Computed values

formula; symmetry; theory; result; experiment
NaCrPO4; C2/c; r2SCAN+U+rVV10; density 3.52 g/cm³; -
K2O13Ti6; Cm, #8; r2SCAN+rVV10; "density 3.36 g/cm³; cohesive energy 6.46 eV/atom"; K2O13Ti6 (C2/m): density 3.3 g/cm³ (single crystal, whisker)
B12La3Ni2Si2; I4/mmm, #139; r2SCAN meta-GGA; "density 5.37 g/cm³; energy above competing phases 20 meV/atom; cohesive energy 6.16 eV/atom; states at Fermi level 0.22 per eV per atom"; -
GeRhTi6; F4132, #210; DFT (PBEsol); "density 6.26 g/cm³; states at Fermi level 1.15 per eV per atom"; -
InZr; P4/mmm, #123; r2SCAN meta-GGA; "density 7.80 g/cm³; energy above competing phases -52 meV/atom; cohesive energy 4.48 eV/atom; states at Fermi level 0.58 per eV per atom"; -
Ba3Cs2I8; C2, #5; r2SCAN+rVV10; "density 4.34 g/cm³; cohesive energy 3.48 eV/atom"; -
L12 Ni3Pd; -; r2SCAN meta-GGA; "density 9.99 g/cm³; energy above competing phases 44 meV/atom; cohesive energy 4.48 eV/atom; states at Fermi level 1.24 per eV per atom"; -
BaP3; C2/m, #12; r2SCAN+rVV10; "density 3.95 g/cm³; energy above competing phases 31 meV/atom; cohesive energy 4.03 eV/atom"; -
Hg3SSe3Tl2; Cc, #9; r2SCAN+rVV10; "density 8.69 g/cm³; energy above competing phases 1 meV/atom; cohesive energy 2.34 eV/atom"; -
Cl3LuO3Y2; P4/nmm, #129; r2SCAN+D4; density 5.69 g/cm³; -
Cu2Ga7Mn11; P4/mmm, #123; r2SCAN meta-GGA; "density 7.16 g/cm³; energy above competing phases 35 meV/atom; cohesive energy 3.33 eV/atom; states at Fermi level 0.56 per eV per atom"; -
LaPt2Al2; P4/nmm; r2SCAN meta-GGA; "density 9.93 g/cm³; energy above competing phases 13 meV/atom; cohesive energy 5.69 eV/atom; states at Fermi level 0.75 per eV per atom"; -
Au2CaGa2; P4/nmm, #129; r2SCAN meta-GGA; "density 9.40 g/cm³; energy above competing phases -23 meV/atom; cohesive energy 3.53 eV/atom; states at Fermi level 0.36 per eV per atom"; -
Br2CrCsI; P4/mmm, #123; r2SCAN+U+rVV10; "density 4.84 g/cm³; energy above competing phases 40 meV/atom; states at Fermi level 0.17 per eV per atom"; -
AlGaSe4Tl2; P-4m2, #115; r2SCAN+rVV10; "density 6.62 g/cm³; energy above competing phases 48 meV/atom; cohesive energy 3.51 eV/atom"; -
Ba2BiMnO6; Fm-3m, #225; r2SCAN meta-GGA; "density 7.54 g/cm³; energy above competing phases 69 meV/atom; cohesive energy 4.90 eV/atom; states at Fermi level 0.12 per eV per atom"; -
Ruddlesden–Popper O7Sr3Ti2; -; r2SCAN meta-GGA; "density 5.05 g/cm³; energy above competing phases -2 meV/atom; cohesive energy 6.27 eV/atom"; -
Cu7O8; Immm, #71; r2SCAN meta-GGA; "density 5.21 g/cm³; cohesive energy 3.99 eV/atom; states at Fermi level 0.301 per eV per atom"; -
Al2CaLa; P21/m, #11; r2SCAN meta-GGA; "density 3.70 g/cm³; cohesive energy 3.67 eV/atom; states at Fermi level 0.66 per eV per atom"; -
B2TiW; Amm2, #38; DFT (PBE); "density 10.17 g/cm³; energy above competing phases 12 meV/atom; cohesive energy 7.33 eV/atom; states at Fermi level 0.20 per eV per atom"; -
BaLu2O4; Cmcm, #63; r2SCAN meta-GGA; "density 8.72 g/cm³; energy above competing phases 45 meV/atom; cohesive energy 6.68 eV/atom"; -
Fe3Na4O8; R-3m, #166; r2SCAN+U; "density 3.99 g/cm³; energy above competing phases 141 meV/atom"; -
AgInTe2 chalcopyrite; -; DFT (PBEsol); density 6.01 g/cm³; density 6.08 g/cm³ (chalcopyrite)
B2Ba2CdO6; C2/m, #12; r2SCAN meta-GGA; "density 5.58 g/cm³; energy above competing phases -33 meV/atom; cohesive energy 5.84 eV/atom"; -